Calculated properties

1. TiVMo2N4 (space group P3m1, #156): r2SCAN density of states within about 0.2 eV of the Fermi level 0.510 states/eV per atom
2. Ag2CuAl2 (space group R-3m, #166): PBEsol elastic constant C33 215.4 GPa, elastic constant C44 32.21 GPa, Poisson's ratio (Hill average) 0.368, longitudinal speed of sound in a polycrystal 4.665 km/s, transverse speed of sound in a polycrystal 2.131 km/s, elastic Debye temperature 288.9 K